Simulation summary

Compound & Space group & Theory & Néel temperature by linear response [K] \\
\hline
CuMg2O2Cl2 & I4/mmm & r2SCAN linear response, Monte Carlo & 286 \\